Simulation summary

## gaseous GaMe2(OCH2CF3)⁻, doublet, anion of: dimethyl(2,2,2-trifluoroethoxo)gallium
ωB97X-D3(BJ) results
shortest Ga-C distance (center to ligand): 2.016 Å
longest Ga-C distance (center to ligand): 2.032 Å
Ga-O distance: 1.920 Å
C-Ga-C angle: 114 degrees
smallest C-Ga-O angle: 103 degrees
largest C-Ga-O angle: 106 degrees

## gaseous Ga(allyl)3⁺, doublet, cation of: tris(allyl)gallium
ωB97X-D3(BJ) results
shortest Ga-C distance (center to ligand): 1.955 Å
longest Ga-C distance (center to ligand): 3.933 Å
smallest allyl-Ga-allyl angle: 71 degrees
largest allyl-Ga-allyl angle: 118 degrees

## gaseous GaMe2Ph, name: dimethyl(phenyl)gallium
ωB97X-D3(BJ) results
shortest Ga-C distance (center to ligand): 1.961 Å
longest Ga-C distance (center to ligand): 1.969 Å
smallest C-Ga-C angle: 118 degrees
largest C-Ga-C angle: 124 degrees

## gaseous GaEt3(OH2)
PBE0-D3(BJ) results
shortest Ga-C distance (centre to ligand): 1.976 Å
longest Ga-C distance (centre to ligand): 1.989 Å
Ga-O distance (centre to ligand): 2.265 Å
intrinsic atomic orbital charge on the central Ga: 0.83 e
Bader charge on the central Ga: 1.35 e